We ran DFT-LDA on an SnS-type monolayer of Sn<sub>2</sub>SSe (Sn and S above, Sn and Se below) (in a form with the polar displacement along the diagonal, on its own relaxed lattice) (remark: not checked against measurements) and found that its energy relative to the polar phase is 2.56 meV per 4-atom cell.
We ran optB88-vdW//rev-vdW-DF2 on CHOH adsorbed on CO-precovered Ru(10-15) with 8.9 CO per nm² (1.35 nm² cell) (remark: the same calculation in rev-vdW-DF2 missed its lab check on clean surfaces; the search may have missed a lower arrangement of the layer) and found that its E<sub>form</sub> (ref. CH<sub>4</sub>(g), H<sub>2</sub>O(g), H<sub>2</sub>(g)) is 1.35 eV and its ΔΔE_ads vs. clean surface (positive = weaker binding) is 0.50 eV.
We ran ωB97M-V//r2SCAN+rVV10 on the reaction Zr(NMe2)3* + F* → Zr vacancy + ZrF(NMe2)3(g) at a top Zr atom (originally bonded to 6 F) on β-ZrF4(-111) (1.80 nm² cell) (remark: not checked against measurements; a state may be metastable) and found that its desorption energy (E<sub>des</sub>) of the etch product is 2.77 eV.
We ran HSE06 on r2SCAN+rVV10 geometries on tetragonal (P42/nmc) ZrO2 with La on 3.12% of the cation sites, Sc on 3.12% of the cation sites and compensating vacancies on 1.56% of the O sites (stress-free, one quasi-random Zr30LaScO63 cell) (remark: not checked against measurements) and found that its computed band gap E<sub>g</sub> (counting any defect levels) is 5.6 eV.
We ran r2SCAN+rVV10 on one CO molecule in a-GeSe<sub>2</sub> (at one cell's bottleneck, centred 2.36 Å from the nearest atom of the undisturbed glass, closest contact O to Se 3.06 Å, at the transition state) (remark: a learned potential made the glass; one of the path's saddles is unconfirmed, so the barrier may be too low) and found that its harmonic wavenumber ν̃ of the highest-frequency guest mode in a rigid glass matrix is 2110 cm^-1, its harmonic wavenumber ν̃ of the 2nd highest guest mode in a rigid glass matrix is 190 cm^-1, its 3rd highest harmonic normal-mode frequency of the gas species with the glass network fixed is 160 cm^-1, its harmonic vibrational frequency of the guest's 4th highest mode with the glass atoms frozen is 120 cm^-1 and its harmonic vibrational frequency of the guest's 5th highest mode with the glass atoms frozen is 90 cm^-1.
When Mg-doped 4H-SiC (P6₃mc, 1.3×10²¹ cm⁻³, 2.78% of C sites substituted) (periodic array of neutral dopants, site beside 4 Si (quasi-cubic), at the undoped r2SCAN lattice, site symmetry 1, no spin-orbit coupling) is calculated with HSE06 on r2SCAN geometries (remark: not checked against measurements; another form is close in energy, and other methods may prefer it), the computed mean energy of the lowest impurity band in the gap above the valence band edge is 1.59 eV, the computed impurity band bottom of the lowest in-gap band, above the VBM is 1.47 eV, the computed lowest in-gap IB top above the VBM is 1.76 eV, the filling of the lowest impurity band in the gap is 100 %, the Mg weight of the lowest impurity band in the band gap is 5 % and the weight on atoms neighboring Mg of the lowest impurity band in the band gap is 42 %.
We ran rev-vdW-DF2 on the reaction Hf(NH3)F2* → HfF2* + NH3* on Hf/N-terminated HfN(100) (remark: this method missed its lab check) and found that its transition-state energy relative to the adsorbed reactant is 0.92 eV.
We ran rev-vdW-DF2 on the band of the antisymmetric C-H stretch of CH3 bonded to N (the lower in wavenumber of 2 such; 2 modes per cell) at the reacting site before the step O-H* + O-SiMe2(NMe2)* → (O)2SiMe2* + HNMe2 (earlier: SiMe2(NMe2)2 binds at O-H and loses NMe2 as HNMe2) on OH-terminated amorphous InGaZnO<sub>4</sub> (6.9 OH nm⁻²) (1.2 nm² cell) (remark: one small patch, and a learned potential made the glass) and found that its mean length of the bonds involved in the stretch is 1.106 Å.
We ran r²SCAN on the 11 O atoms (those within 4 Å of the defect) at an O vacancy holding one H (charge +1; as H on metal; the missing O was bonded to 1 Ga and 2 Zn; nearest metals Zn at 1.7 Å, Zn at 2.0 Å, Ga at 2.9 Å, Ga at 3.0 Å and Ga at 3.4 Å) in a-Ga-Zn-O (cation ratio Ga:Zn = 1:1) (remark: not checked against measurements; a learned potential made the glass; without the cell's charged background, about 0.2 eV higher per unit of positive charge) and found that its mean O 1s binding energy shift in the initial-state approximation, relative to the same atoms without the defect is 0.01 eV.
When dissociation of adsorbed Si<sub>3</sub>H<sub>8</sub> into adsorbed SiH<sub>3</sub>SiH<sub>2</sub> and SiH<sub>3</sub> on the Si-terminated (112) surface of tetragonal MoSi<sub>2</sub> carrying 14.5 F atoms per nm² (1.24 nm² cell) is calculated with harmonic transition-state theory on rev-vdW-DF2 (remark: this method missed its lab check on clean surfaces' barriers; the surface itself rearranges; the layer rearranges into a higher form than its reference, and a lower one may exist; an adsorbed state may be short-lived; the layer has a lower arrangement that the search missed; counts from the reactant's rearranged layer; may include a further rebuilding of the surface; no saddle, and the path may rise further), the log10 of the reverse rate constant in s⁻¹ at 300 °C, per site at unit coverages is -0.2.
We ran rev-vdW-DF2 on the band of the bend of OH bonded to two Hf (the lower in wavenumber of 2 such; 3 modes per cell) at the reacting site before the step N-H* + MoO2Cl2 → N-MoO2Cl* + HCl on amine-functionalized monoclinic HfO<sub>2</sub>(001) (3.8 bridging NH<sub>2</sub> per nm², 3.8 bridging OH per nm²) (1.1 nm² cell) (remark: such values missed their lab check in r2SCAN+rVV10) and found that its intensity-weighted centroid of the harmonic frequencies is 840 cm^-1.
We ran r2SCAN + harmonic transition-state theory on a C dangling bond (backed by three C) near the SiO<sub>2</sub>/diamond(111) interface (0.7 Å into the diamond from interface 1, total charge 0, reaction: C• + HF → C-F + H) (remark: one path at one site in one model; only H's modes are counted; no tunnelling; not checked against measurements) and found that its factor by which the forward reaction is faster with hydrogen than with deuterium at 125 °C is 7.5, its factor by which the forward reaction is faster with hydrogen than with deuterium at 400 °C is 3.2, its factor by which the reverse reaction is faster with hydrogen than with deuterium at 125 °C is 1.4 and its factor by which the reverse reaction is faster with hydrogen than with deuterium at 400 °C is 1.4.
We ran harmonic transition-state theory on RPBE//rev-vdW-DF2 on the reaction SiH3Cl* → SiH3* + Cl* on Si-terminated TaSi2(10-12) precovered with 11.8 Si per nm² (1.53 nm² cell) and found that its log10 of the reverse rate constant in s⁻¹ at 300 °C, per site at unit coverages is -4.6 and its log10 of the reaction probability per incident gas molecule at 300 °C is -10.9.
We ran PBEsol on HSE06 geometries on a magnesium-for-boron substitution complexed with an oxygen-for-nitrogen substitution in hexagonal boron nitride (at the measured lattice, charge -1, spin 1/2, about Cs symmetry, nucleus: B with 3 N at 1.48 to 1.51 Å, with the most spin) and found that its ¹¹B Fermi contact term A<sub>iso</sub> is 64.7 MHz, its axial part b of the boron-11 hyperfine tensor (where A∥ = a + 2b) is 23.2 MHz, its ¹¹B quadrupolar coupling constant C<sub>Q</sub> is 0.99 MHz and its integrated spin magnetization in the atom's Voronoi volume is 0.363 electrons.
We ran r²SCAN on AlSb (F-43m) with Cd on 1.56% of the Al sites (2.7×10²⁰ cm⁻³) (periodic array of neutral dopants, at the undoped r2SCAN+rVV10 lattice, no spin-orbit coupling) (remark: not checked against measurements) and found that its VBM position above E<sub>F</sub> in the charged, jellium-compensated undoped cell with the same hole count is 0.110 eV.
When an In atom (neighbours O at 2.13, 2.17, 2.17 and 2.22 Å; H at 1.79 Å; nearest metal In at 3.25 Å; 1.79 Å from the defect) at an O vacancy holding one H (charge -1; as H on metal; the missing O was bonded to 2 In, 1 Ga and 1 Zn; nearest metals Ga at 2.1 Å, In at 2.1 Å, Zn at 2.5 Å, In at 2.5 Å and In at 3.6 Å) in amorphous In-Ga-Zn oxide (In:Ga:Zn = 3:2:1) is calculated with LAK ΔSCF on r2SCAN geometries (remark: not checked against measurements; a learned potential made the glass; metals trap two of the electrons, and in HSE06 such forms are almost never as stable as charge +1; includes a lasting rearrangement of the glass; without the cell's charged background, about 0.2 eV higher per unit of positive charge), the ΔE<sub>B</sub>(In 3d) with respect to the pristine-film In average is -0.26 eV.
We ran transition-state theory on r2SCAN+rVV10 on the etch step (*Ge)(*GeF)2GeF + HF(g) → (*GeF)2GeF2 + *GeH (HF breaking the Ge-Ge back bond) on Ge(110) surface with each topmost Ge atom bonded to one F atom (1.36 nm² cell) (remark: this method missed its lab check on barriers) and found that its log10 reaction rate (s⁻¹ per free site, from gas, 1 Torr, 25 °C) is -11.8, its log10 reaction rate (s⁻¹ per free site, from gas, 1 Torr, 250 °C) is -5.3, its log10 reaction rate (s⁻¹ per free site, from gas, 1 Torr, 600 °C) is -1.8, its common logarithm of the rate coefficient in s⁻¹ for crossing the barrier from the adsorbed state at 25 °C is -8.4, its common logarithm of the rate coefficient in s⁻¹ for crossing the barrier from the adsorbed state at 250 °C is 0.7 and its common logarithm of the rate coefficient in s⁻¹ for crossing the barrier from the adsorbed state at 600 °C is 5.6.
We ran RPBE on r2SCAN geometries on interstitial Hf in amorphous Ta<sub>50</sub>Si<sub>20</sub>N<sub>30</sub> (relaxed from the largest voids, mean over sites) (remark: the same calculation in r2SCAN missed its lab check; a learned potential made the glass; other atoms move most in some hops; a lower path may be missing; single hops understate the barrier to diffusion) and found that its E<sub>m</sub> of the easiest single hop is 2.36 eV.
When a bismuth-for-aluminum substitution in α-aluminum fluoride (R-3c) is calculated with DD-RSH-CAM (remark: spin-orbit coupling matters here, and is left out; the host's gap may be too wide), the (+1/0) donor level above the valence band is 5.58 eV, the (+1/0) donor level below the conduction band is 9.95 eV, the (0/−2) transition level above the valence band is 12.57 eV, the (0/−2) transition level below the conduction band is 2.96 eV, the (−2/−4) transition level above the valence band is 14.40 eV and the (−2/−4) transition level below the conduction band is 1.12 eV.
When an O atom (neighbours Ga at 1.87 Å (which has 4 O), Ga at 1.98 Å (4 O), Zn at 2.05 Å (3 O), In at 2.18 Å (5 O); 2.54 Å from the defect) at an O vacancy (charge 0; the missing O was bonded to 2 In, 1 Ga and 1 Zn; nearest metals Zn at 1.7 Å, Ga at 1.7 Å, In at 2.4 Å, In at 2.4 Å and Ga at 3.3 Å) in amorphous mixed oxide of indium, gallium and zinc in the atomic proportions 4:1:1 (1 eV broadening, energy scale calibrated to ZnO's measured peak) is calculated with r2SCAN with a full core hole (remark: not checked against measurements; a learned potential made the glass), the absolute height of the 1st of 3 peaks in the oxygen K-edge absorption spectrum is 1.04 Mb, the σ<sub>peak</sub> (O K-edge, 2nd of 3 peaks) is 1.07 Mb and the absolute height of the 3rd of 3 oxygen K-edge absorption peaks is 0.36 Mb.
We ran r2SCAN+rVV10 on a cluster of 4 Nb atoms on a WS<sub>2</sub> monolayer (lowest form found, unreacted with the surface) (remark: this method missed its lab check) and found that its formation energy per atom relative to the bulk metal is 2.74 eV, its binding energy per atom relative to free atoms (positive = bound) is 4.02 eV and its fragmentation energy, N → 2 + 2 atoms, both fragments adsorbed is 3.74 eV.
We ran a mean-field microkinetic model on rev-vdW-DF2 (worse than guessing on published processes) on thermal ALD of Ni2Si on Ni-terminated δ-Ni2Si(100) (axes b < a < c) from Ni(CO)4, then SiCl4, then H2 (doses: 10 Pa for 2 s then 100 Pa for 10 s then 100 Pa for 10 s, with 5 s purges) (remark: this model missed its lab check; growth from the precursor alone may be false; the model has no sink for the precursor's carbon, so any that stays limits growth; unlimited, CVD-like growth from an endless supply of gas, off the film's composition, with solid C favoured) and found that its net GPC (Ni, 200 °C) is 51000 atoms/nm².
We ran r2SCAN+rVV10//rev-vdW-DF2 on CoSi<sub>2</sub>(110) slab with Co/Si termination and a CH<sub>3</sub>O adsorbate layer (1.21 nm² cell) (remark: not checked against measurements; the surface itself rearranges; at best metastable in rev-vdW-DF2; lies above a mixture of thinner and denser layers in rev-vdW-DF2) and found that its average formation energy ΔE<sub>form</sub> per adsorbed species at 11.5 adsorbates/nm², with gaseous CH<sub>4</sub>, H<sub>2</sub>O and H<sub>2</sub> as references is 0.74 eV.
We ran HSE06-D3(BJ)//r2SCAN+rVV10 on the reaction N-H* + SiMe(OMe)3 → N-SiMe(OMe)2* + MeOH (first ligand exchange) on NH<sub>2</sub>/NH-terminated β-Si<sub>3</sub>N<sub>4</sub>(0001) (6.0 and 6.0 nm⁻², respectively) (1.50 nm² cell) and found that its E<sub>LUMO</sub> of the reacted slab vs. vacuum (any gas-phase product removed) is -0.69 eV.